Calculated properties

- Mg2TiO4 [Imma], -0.8% biaxial strain in the (010) plane: rSCAN theoretical direct gap Eg,dir 3.870 eV
- ZnLi2Br2I2 [#1]: PBEsol+U theoretical direct gap Eg,dir 3.410 eV
- ordered CaYO2I0.5Br0.5 [#99]: LDA theoretical direct gap Eg,dir 2.775 eV
- C9Fe3O9Te2 [#2]: LDA theoretical direct gap Eg,dir 1.878 eV
- ordered Hg0.75Cd0.25S [#215], on the lattice of Pb3CdS4: HSE06 theoretical direct gap Eg,dir 0.303 eV
- Bi4S2TeSeCl4 [#8]: TASK theoretical direct gap Eg,dir 2.161 eV
- ordered GeSe0.5Te0.5 [#31]: HSE06 theoretical direct gap Eg,dir 1.046 eV
- C2N4O4S3 [#15], at 4.5 GPa: SCAN+rVV10 theoretical direct gap Eg,dir 1.722 eV